When tetragonal Y₂CuZn₄Ga₃ (P4̄m2) (+2% (100) biaxial strain) is calculated with MGGAC, the electronic DOS in a window of about ±0.2 eV centered on the Fermi energy is 0.346 states/eV per atom.
We ran LDA on monoclinic TaPCl (Cm) (+1% (001) biaxial strain) and found that its electronic DOS in a window of about ±0.2 eV centered on the Fermi energy is 0.296 states/eV per atom.
We ran r2SCAN on monoclinic W₅Mo (C2/m) (+2.4% (100) biaxial strain) and found that its electronic DOS in a window of about ±0.2 eV centered on the Fermi energy is 0.434 states/eV per atom, its elastic strain energy is 32.34 meV atom⁻¹ and its average in-plane normal stress (+ tensile, − compressive) is 13.51 GPa.
When cubic Pr₃Sn (Pm3̄m) is calculated with PBEsol, the electronic DOS in a window of about ±0.2 eV centered on the Fermi energy is 5.852 states/eV per atom, the average band velocity magnitude at EF is 0.660 10⁵ m/s, the spin polarisation of the electronic states near the Fermi level is 84.47 % and the largest local magnetic moment (spin contribution) is 2.171 μB.
We ran r2SCAN on orthorhombic MgTiCdGa (Pmmm) (-0.5% (010) biaxial strain) and found that its electronic DOS in a window of about ±0.2 eV centered on the Fermi energy is 0.449 states/eV per atom, its average band velocity magnitude at EF is 4.490 10⁵ m/s, its elastic strain energy is 0.620 meV atom⁻¹ and its average in-plane normal stress (+ tensile, − compressive) is -0.848 GPa.
When MgCoCuZn (Pmmm) is calculated with PBEsol, the electronic DOS in a window of about ±0.2 eV centered on the Fermi energy is 0.507 states/eV per atom and the average band velocity magnitude at EF is 3.619 10⁵ m/s.
When orthorhombic ZrNiSi₃ (Cmmm) (12 GPa) is calculated with LDA, the electronic DOS in a window of about ±0.2 eV centered on the Fermi energy is 0.202 states/eV per atom.
We ran r²SCAN-L on tetragonal MoRh₃Al₂ (P4/mmm) (remark: doubtful: the average over energy may be far from the value at the Fermi level itself, and can even change the other way) and found that its electronic DOS in a window of about ±0.2 eV centered on the Fermi energy is 0.397 states/eV per atom.
When hexagonal WC (P-6m2) (-2.4% uniaxial strain along [1-100]) is calculated with r²SCAN+SOC, the electronic DOS in a window of about ±0.2 eV centered on the Fermi energy is 0.121 states/eV per atom, the elastic strain energy is 12.62 meV atom⁻¹ and the uniaxial stress σ (positive in tension) is -16.03 GPa.
We ran r²SCAN+rVV10 on trigonal NbTi₂SSe₅ (P3m1) (+1% (0001) biaxial strain) and found that its electronic DOS in a window of about ±0.2 eV centered on the Fermi energy is 0.412 states/eV per atom, its elastic strain energy is 1.693 meV atom⁻¹ and its average in-plane normal stress (+ tensile, − compressive) is 1.504 GPa.
We ran r2SCAN on monoclinic LuHfZr₂N₄ (P2/m) and found that its electronic DOS in a window of about ±0.2 eV centered on the Fermi energy is 0.268 states/eV per atom, its isotropic shear modulus μ (Hill approximation) is 170.6 GPa, its Hill Young's modulus EH is 416.3 GPa, its νH is 0.220, its longitudinal wave velocity of the polycrystalline aggregate is 6.861 km/s and its aggregate shear-wave velocity VS is 4.109 km/s.
When orthorhombic IrGe (Pnma) (shear strain of +1.8% between the [100] and [001] directions) is calculated with r2SCAN, the electronic DOS in a window of about ±0.2 eV centered on the Fermi energy is 0.509 states/eV per atom, the elastic strain energy is 1.448 meV atom⁻¹ and the tangential stress is 1.542 GPa.